| Formula | Symmetry | Functional | Remark | Result |
|---|---|---|---|---|
| calcium manganese silicide (CaMn2Si2) | I4/mmm | r2SCAN | - | largest atomic moment 3.47 μB; magnetisation 0.00 T; size of the spin polarisation at Fermi level 0.0 %; lead of parallel spins over the best other order -191.3 meV per magnetic atom |
| Mn5Ni2Zn2Al intermetallic | C2/m | r2SCAN | - | largest atomic moment 3.74 μB; magnetisation 1.76 T; size of the spin polarisation at Fermi level 10 %; lead of parallel spins over the best other order 51 meV per magnetic atom |
| EuZnBi2 intermetallic | I4/mmm | r2SCAN+rVV10 | - | largest atomic moment 6.89 μB; magnetisation 0.00 T; size of the spin polarisation at Fermi level 0.0 %; lead of parallel spins over the best other order -15 meV per magnetic atom |
| gadolinium beryllium boride (GdBeB) | P-6m2 | r2SCAN | - | largest atomic moment 7.14 μB; magnetisation 1.97 T; size of the spin polarisation at Fermi level 28 %; lead of parallel spins over the best other order 102 meV per magnetic atom |
| manganese cobalt gallium germanide (Mn3Co6Ga2Ge6) | R-3m | r2SCAN | - | largest atomic moment 2.91 μB; magnetisation 0.00 T; size of the spin polarisation at Fermi level 0.0 %; lead of parallel spins over the best other order -85 meV per magnetic atom |
| chromium niobium oxide (Cr2NbO6) | C2/m | r2SCAN+U | the magnetic order is undecided | largest atomic moment 2.18 μB; magnetisation 0.00 T; lead of parallel spins over the best other order -1 meV per magnetic atom |
| sodium silver fluoride (Na2AgF4) | P21/c | r2SCAN | - | largest atomic moment 0.56 μB; magnetisation 0.00 T; lead of parallel spins over the best other order -1 meV per magnetic atom |
| MnHfTa2O6 | P1 | PBE | - | largest atomic moment 3.01 μB; magnetisation 0.30 T; size of the spin polarisation at Fermi level 32 %; lead of parallel spins over the best other order 7 meV per magnetic atom |
| chromium technetium oxide (CrTc3O6) | P1 | r2SCAN+U | - | largest atomic moment 2.28 μB; magnetisation 0.12 T; size of the spin polarisation at Fermi level 27 % |
| calcium cobalt oxide (CaCo2O6) | P-31m | r2SCAN | - | largest atomic moment 1.05 μB; magnetisation 0.46 T; size of the spin polarisation at Fermi level 100 %; lead of parallel spins over the best other order 11 meV per magnetic atom |
| magnesium manganese chloride (MgMn2Cl6) | Pnnm | r2SCAN+U+rVV10 | - | largest atomic moment 4.49 μB; magnetisation 0.00 T; lead of parallel spins over the best other order -16 meV per magnetic atom |
| sodium iron oxide (Na3Fe5O8) | P-4 | r2SCAN+U | - | largest atomic moment 3.72 μB; magnetisation 0.17 T; lead of parallel spins over the best other order -198 meV per magnetic atom |
| LiVSi2O6 | C2/c | r2SCANh | - | largest atomic moment 1.50 μB; magnetisation 0.00 T; lead of parallel spins over the best other order -17 meV per magnetic atom |
| Sr2CrWO6 | I4/m | r2SCAN+U+rVV10 | - | largest atomic moment 2.97 μB; magnetisation 0.00 T; lead of parallel spins over the best other order -18 meV per magnetic atom |
| antiperovskite Co3SnN | - | r2SCAN | - | largest atomic moment 1.14 μB; magnetisation 0.74 T; size of the spin polarisation at Fermi level 14 %; lead of parallel spins over the best other order 34 meV per magnetic atom |
| nickel tantalum sulfide (NiTa3S6) | P6322 | r2SCAN | - | largest atomic moment 1.19 μB; magnetisation 0.00 T; size of the spin polarisation at Fermi level 0.0 %; lead of parallel spins over the best other order -14 meV per magnetic atom |
| cobalt iron oxide (CoFe5O8) | C2/m | r2SCAN+U | - | largest atomic moment 3.95 μB; magnetisation 0.55 T; lead of parallel spins over the best other order -198 meV per magnetic atom |
| CaEuOTe | P4/nmm | r2SCAN | the magnetic order is undecided | largest atomic moment 6.62 μB; magnetisation 0.85 T; size of the spin polarisation at Fermi level 90 %; lead of parallel spins over the best other order 0.0 meV per magnetic atom |
| rubidium manganese sulfide (Rb2MnS2) | Ibam | PBE | - | largest atomic moment 3.81 μB; magnetisation 0.00 T; lead of parallel spins over the best other order -275 meV per magnetic atom |
| sodium manganese tin sulfide (Na3Mn2Sn2S8) | P2 | PBE | - | largest atomic moment 4.00 μB; magnetisation 0.00 T; lead of parallel spins over the best other order -28 meV per magnetic atom |
| lead copper ruthenium oxide (Pb4Cu3RuO12) | R3 | r2SCAN | - | largest atomic moment 1.27 μB; magnetisation 0.01 T; size of the spin polarisation at Fermi level 26 % |
| thallium iron sulfide (TlFe2S3) | P21/m | r2SCAN | - | largest atomic moment 3.07 μB; magnetisation 0.00 T; lead of parallel spins over the best other order -547 meV per magnetic atom |
| ruthenium vanadium fluoride (RuVF8) | P2/c | r2SCAN+U | the magnetic order is undecided | largest atomic moment 1.07 μB; magnetisation 0.00 T; lead of parallel spins over the best other order -25 meV per magnetic atom |
| potassium nickel oxide (KNiO2) | Cmcm | r2SCAN+rVV10 | the magnetic order is undecided | largest atomic moment 0.64 μB; magnetisation 0.17 T |